Simulation summary

La₂RhGe₃ (Fmmm) by r²SCAN → L* (CIELAB colour) 75, a* (CIELAB colour) 0.00, CIELAB b* (+ yellow, − blue) 3, C* (CIELAB color) 3
Cu₄Au₃ (Immm) by r²SCAN → L* (CIELAB colour) 84, a* (CIELAB colour) 0.00, CIELAB b* (+ yellow, − blue) 9, C* (CIELAB color) 9
Ti4PN2 (Cmcm) by r²SCAN → L* (CIELAB colour) 80, a* (CIELAB colour) 0.00, CIELAB b* (+ yellow, − blue) 6, C* (CIELAB color) 6
Ca₃Mg₂Al₉ (Immm) by r²SCAN → L* (CIELAB colour) 85, a* (CIELAB colour) -2, CIELAB b* (+ yellow, − blue) -3, C* (CIELAB color) 4
Sc₂MgSn₂ (P4/mbm) by r²SCAN → L* (CIELAB colour) 76, a* (CIELAB colour) 0.00, CIELAB b* (+ yellow, − blue) 5, C* (CIELAB color) 5
Nb2Co (I4/mcm) by r²SCAN → L* (CIELAB colour) 83, a* (CIELAB colour) 3, CIELAB b* (+ yellow, − blue) 2, C* (CIELAB color) 3
Sc₈CAs₃Te₄ (R-3m) by r²SCAN → L* (CIELAB colour) 64, a* (CIELAB colour) 3, CIELAB b* (+ yellow, − blue) -4, C* (CIELAB color) 5
Pd₈ZnP₂ (C2/m) by r²SCAN → L* (CIELAB colour) 79, a* (CIELAB colour) 1, CIELAB b* (+ yellow, − blue) 2, C* (CIELAB color) 2
SrPtAs₂ (Cmcm) by r²SCAN → L* (CIELAB colour) 74, a* (CIELAB colour) 1, CIELAB b* (+ yellow, − blue) 10, C* (CIELAB color) 10
TbMn6Sn6 (P6/mmm) by r²SCAN → L* (CIELAB colour) 79, a* (CIELAB colour) 0.00, CIELAB b* (+ yellow, − blue) 6, C* (CIELAB color) 6
Ba₂AgIrO₆ (Fm-3m) by r²SCAN → L* (CIELAB colour) 58, a* (CIELAB colour) -11, CIELAB b* (+ yellow, − blue) -12, C* (CIELAB color) 16
Cu₂HgGeTe₂Se₂ (C2) by r²SCAN+rVV10 → L* (CIELAB colour) 63, a* (CIELAB colour) 0.00, CIELAB b* (+ yellow, − blue) -1, C* (CIELAB color) 1
BaAuAlSn₂ (I4mm) by r²SCAN → L* (CIELAB colour) 79, a* (CIELAB colour) 1, CIELAB b* (+ yellow, − blue) 1, C* (CIELAB color) 2
SrCuSi (P-6m2) by r²SCAN → L* (CIELAB colour) 86, a* (CIELAB colour) -4, CIELAB b* (+ yellow, − blue) 8, C* (CIELAB color) 10
CuZn₅ (Cm) by r²SCAN → L* (CIELAB colour) 87, a* (CIELAB colour) 0.00, CIELAB b* (+ yellow, − blue) -5, C* (CIELAB color) 5
MgNi₅B₂ (Immm) by r²SCAN → L* (CIELAB colour) 82, a* (CIELAB colour) 0.00, CIELAB b* (+ yellow, − blue) 9, C* (CIELAB color) 9
Cu₃Au₄Ga (Cmmm) by r²SCAN → L* (CIELAB colour) 85, a* (CIELAB colour) 2, CIELAB b* (+ yellow, − blue) 3, C* (CIELAB color) 4
InSbSe₄ (P2/m) by r²SCAN+rVV10 → L* (CIELAB colour) 60, a* (CIELAB colour) 0.00, CIELAB b* (+ yellow, − blue) -5, C* (CIELAB color) 5
La2NiB10 (Pbam) by r²SCAN → L* (CIELAB colour) 69, a* (CIELAB colour) 1, CIELAB b* (+ yellow, − blue) 8, C* (CIELAB color) 8
CrPt₂Au (P4/mmm) by r²SCAN → L* (CIELAB colour) 83, a* (CIELAB colour) -1, CIELAB b* (+ yellow, − blue) -2, C* (CIELAB color) 2
CaNiP₂ (I-4m2) by r²SCAN → L* (CIELAB colour) 64, a* (CIELAB colour) 9, CIELAB b* (+ yellow, − blue) 0.00, C* (CIELAB color) 9
LaYAl₂ (Amm2) by r²SCAN → L* (CIELAB colour) 75, a* (CIELAB colour) 0.00, CIELAB b* (+ yellow, − blue) -3, C* (CIELAB color) 3
CaScZn4 (F-43m) by r²SCAN → L* (CIELAB colour) 86, a* (CIELAB colour) -4, CIELAB b* (+ yellow, − blue) 33, C* (CIELAB color) 34
Ni₃Te₄Se₂ (C2/m) by r²SCAN → L* (CIELAB colour) 83, a* (CIELAB colour) 0.00, CIELAB b* (+ yellow, − blue) 6, C* (CIELAB color) 6
TaCoCuAl (F-43m) by r²SCAN → L* (CIELAB colour) 78, a* (CIELAB colour) -1, CIELAB b* (+ yellow, − blue) 8, C* (CIELAB color) 8
CsCl-type TmIn by r²SCAN → L* (CIELAB colour) 83, a* (CIELAB colour) 1, CIELAB b* (+ yellow, − blue) -3, C* (CIELAB color) 3
Ca₃Cu₂Ge₂P₄ (P-3m1) by r²SCAN+rVV10 → L* (CIELAB colour) 72, a* (CIELAB colour) -2, CIELAB b* (+ yellow, − blue) -2, C* (CIELAB color) 2
Tm₂Au₂Sn (P4₂/mnm) by r²SCAN → L* (CIELAB colour) 83, a* (CIELAB colour) -3, CIELAB b* (+ yellow, − blue) 3, C* (CIELAB color) 4
Zr₃N₂ (R-3m) by r²SCAN → L* (CIELAB colour) 78, a* (CIELAB colour) 2, CIELAB b* (+ yellow, − blue) 6, C* (CIELAB color) 7
NiRh₄ (Immm) by r²SCAN → L* (CIELAB colour) 92, a* (CIELAB colour) 0.00, CIELAB b* (+ yellow, − blue) 3, C* (CIELAB color) 3
Ta₅Mn₄Rh (P4/mmm) by r²SCAN → L* (CIELAB colour) 80, a* (CIELAB colour) 0.00, CIELAB b* (+ yellow, − blue) 0.00, C* (CIELAB color) 0.00
ZrPd₁₂In₃ (P4/mmm) by r²SCAN → L* (CIELAB colour) 85, a* (CIELAB colour) -3, CIELAB b* (+ yellow, − blue) 8, C* (CIELAB color) 9